Simulation summary

polar orthorhombic Hf0.5Zr0.5O2 with Ti substituting for 6.25% of the cations, polar-phase (111) in-plane lattice, ε_∥ = -2%, this phase in its lowest-energy epitaxial orientation, single quasirandom Hf15Zr15Ti2O64 supercell | LDA (remark: not checked against measurements) | energy difference from the polar Pca2_1 film, E − E_film(Pca2_1) -0.4 meV per formula unit
amorphous In-Ga oxide (In:Ga = 1:5), O atom (bonded to 2 In and 2 Ga; 2.68 Å from the defect) at an O vacancy holding one H (charge +1; as H on metal; the missing O was bonded to 1 In and 2 Ga; nearest metals Ga at 1.8 Å, In at 2.2 Å, Ga at 2.3 Å, Ga at 3.4 Å and Ga at 3.7 Å) | HSE06 on r²SCAN geometries (remark: such values missed their lab check; a learned potential made the glass) | oxygen-17 quadrupolar coupling C_Q -3.36 MHz
ZnO:Lu (P63mc, [Lu] = 2.6×10²¹ cm⁻³, 6.25% of Zn sites), neutral dopants arranged periodically, fixed undoped r2SCAN cell, without spin-orbit interaction | LAK on r²SCAN geometries (remark: not checked against measurements) | shift of the valence band maximum on doping, referenced to the host atomic cores -0.008 eV | remaining spectral weight at the top of the valence band 77 % | percentage contribution of lutetium to the valence band maximum (VBM) 0.1 % | CBM energy of the doped crystal relative to the pristine CBM, after alignment at the host cores -0.006 eV | retained spectral weight at the conduction band minimum (CBM) 98 % | Lu contribution to the conduction band minimum 4.3 %
gas-phase reaction e + SbCl2(NCO) → SbCl(NCO) + Cl⁺ + 2e | PBE0-D3(BJ)//ωB97X-D3(BJ) (remark: not checked against measurements) | thermodynamic threshold energy at 0 K 16.35 eV
Zn and Zr co-doped wurtzite GaN (12.5% and 12.5% of cation sites, respectively), zero external stress, single Ga36Zn6Zr6N48 SQS cell, lowest-lying free (unconstrained) switching path found, 48-f.u. cell | HSE06 on r²SCAN+rVV10 geometries (remark: not checked against measurements) | polarization reversal barrier 83.3 meV per formula unit
Al3Ti [I4/mmm, No. 139], tetragonal D0_22, Al excess of 0.2 at.% | r²SCAN + transition-state theory with r²SCAN vibrations (remark: this method missed its lab check on diffusion in compounds) | activation energy for net-transport (non-tracer) diffusion of whole formula units in the basal plane at 300 °C 3.35 eV | log10 of the mass-transport (not tracer) diffusion coefficient of whole formula units in cm²/s at 100 °C in the basal plane -46.9 | log10 of the mass-transport (not tracer) diffusion coefficient of whole formula units in cm²/s at 300 °C in the basal plane -31.1 | log10 of the mass-transport (not tracer) diffusion coefficient of whole formula units in cm²/s at 400 °C in the basal plane -26.7 | frequency factor for net diffusion of entire formula units perpendicular to the c axis (not tracer diffusion) 0.03 cm²/s | ΔV* of the net-transport diffusivity of whole formula units (not tracer), in the basal plane 0.87 atomic volumes
ytterbium-doped wurtzite GaN (33.3% of cation sites), cell and ions relaxed to zero stress, single Ga32Yb16N48 SQS cell | HSE06 (remark: not checked against measurements) | lattice parameter a 3.382 Å | lattice constant c 5.283 Å
single O atom on freestanding graphene with one C monovacancy, at its landing site | r²SCAN+rVV10 | distance d from the membrane midplane 0.20 Å | Bader net charge Q_O -1.07 e | magnetic moment in the PAW sphere of O 0.00 μB | smallest separation between the guest oxygen and any carbon atom of the host sheet 1.49 Å | maximum displacement of the membrane atoms 0.26 Å | net spin magnetisation 0.00 Bohr magnetons
[CH3][N]1[Si]2[N]([CH3])[C]12[CH3] adsorbed on Co(0001) | RPBE//rev-vdW-DF2 (remark: the same calculation in rev-vdW-DF2 missed its lab check) | formation energy relative to CH4(g), NH3(g), SiH4(g) and H2(g) 4.15 eV
β-Si3N4, Mg_Si defect, charge -1, spin 1/2, about Cs symmetry, nucleus: Mg with 4 N at 1.93 to 2.01 Å, part of the defect, 2.01 Å from the atom with the most spin | PBEsol on HSE06 geometries (remark: the isotropic part lacks core polarization) | isotropic hyperfine constant a(²⁵Mg) 2.15 MHz | dipolar hyperfine constant b(²⁵Mg) with A∥ = a + 2b -0.14 MHz
CH3C(O)CHC(CH2)O adsorbed on the Co/Si termination of CoSi(100) | rev-vdW-DF2 | Bader charge on the adsorbate (net) -1.62 e | work function change upon adsorption at one adsorbate per 1.17 nm² -0.20 eV | highest unscaled harmonic adsorbate frequency ω_max 3117 cm^-1
amorphous InGaZnO4 cooled from the melt at 3 K/ps, O atom (bonded to 2 In, 1 Ga and 1 Zn; 3.76 Å from the defect) at an O vacancy holding one H (charge +1; as H on metal; the missing O was bonded to 1 In, 1 Ga and 2 Zn; nearest metals Ga at 1.9 Å, Zn at 2.1 Å, Zn at 2.5 Å, In at 2.6 Å and Ga at 3.5 Å) | HSE06 on r²SCAN geometries (remark: such values missed their lab check; a learned potential made the glass) | oxygen-17 quadrupolar coupling C_Q -3.40 MHz